First-principles data

Sc$_{2}$PSe (P4/mmm, No. 123), in the Sc$_{2}$AsSe lattice by PBEsol -> bulk resistivity at room temperature 20.4 μΩ cm
TiZrGe$_{2}$Si$_{2}$ (F222, No. 22) by r2SCAN -> bulk resistivity at room temperature 15.9 μΩ cm
SrCuIrGe2 (I-4m2) by PBEsol -> bulk resistivity at room temperature 24.5 μΩ cm
intermetallic RhIr$_{2}$ (I4/mmm, No. 139), in the RhCu$_{2}$ lattice by PBEsol -> bulk resistivity at room temperature 2.9 μΩ cm
TiNbCN (Pmm2, No. 25) by r2SCAN -> bulk resistivity at room temperature 77.8 μΩ cm
AlB2-type YB2 (P6/mmm) by PBEsol -> bulk resistivity at room temperature 12.7 μΩ cm; vs observed: resistivity 39 μΩ cm (298 K)
intermetallic CuSn$_{2}$ (C2/m, No. 12) by PBEsol -> bulk resistivity at room temperature 11.2 μΩ cm
intermetallic SrCaCuGa (Amm2, No. 38) by PBEsol -> bulk resistivity at room temperature 30.1 μΩ cm
niobium tungsten titanium carbide NbW$_{3}$Ti$_{2}$C$_{3}$ (P3m1, No. 156) by r2SCAN -> bulk resistivity at room temperature 31.1 μΩ cm
intermetallic Ag$_{2}$Ni$_{3}$In (R$\bar{3}$m, No. 166), in the Mg$_{2}$Ni$_{3}$In lattice by r2SCAN -> bulk resistivity at room temperature 24.3 μΩ cm
zirconium titanium silicide ZrTiSi (I4/mmm, No. 139) by r2SCAN -> bulk resistivity at room temperature 38.8 μΩ cm
intermetallic Mg$_{5}$Li (P$\bar{6}$2m, No. 189), in the Mg$_{5}$Zn lattice by r2SCAN -> bulk resistivity at room temperature 5.4 μΩ cm